PBEsol ΔSCF on r2SCAN+rVV10 geometries run on uncovered (111) face of copper, surface Cu atom (bonded to 9 Cu, and to Zn of the adsorbate; 0.1 Å above the adsorbate-free surface's top heavy atom; one of 2 alike) beside intact adsorbed ZnEt2, adsorbate coverage of 0.67 per nm² (remark: its lab check passed, but had no case like this; at best metastable, as a reacted form is lower) finished: Cu 2p3/2 binding energy (referenced to the Fermi level, calibrated to one measured line) = 932.68 eV, E_B(Cu 2p3/2) − E_B(substrate Cu 2p3/2) = -0.13 eV